antifluorite dimagnesium germanide, bismuth-on-magnesium substitution, 1 in 32 by r2SCAN (remark: doubtful) → ΔE_sub 2.25 eV
ordered Si₀.₅Ge₀.₅ [No. 146] by BLYP → calculated highest occupied to lowest unoccupied eigenvalue gap 0.000 eV
GaRh₃Y₂Ge₄ [No. 115], cadmium-on-gallium substitution, 1 in 4 by HSE06 → density of states within about 0.4 eV of the Fermi energy 0.361 states/eV per atom
SnMn₃N [No. 63] by HSE06 (remark: doubtful: it relaxed to a cell whose proportions differ from the given one's by over 8%) → formation energy per atom -0.14 eV per atom
Ru₂O₅(100) [No. 12], 7.7 Å film by r2SCAN → density of states within about 0.2 eV of the Fermi energy 0.563 states/eV per atom
NiLi₂O₃(010) [No. 12], 8.4 Å film by EV93 (remark: doubtful: the run may have ended in a false, metastable or unconverged electronic or spin state) → net magnetization 0.29 μB per atom
BiF₃ (bismuth(III) fluoride) [No. 165], (0001) facet, 10.7 Å film by LDA (remark: doubtful: it includes the strain energy of another functional's geometry) → specific surface energy 0.56 J/m2
ordered WGe₀.₅Si₁.₅(100) [No. 11], 9.1 Å film by v2-sregTM → density of states within about 0.2 eV of the Fermi energy 0.453 states/eV per atom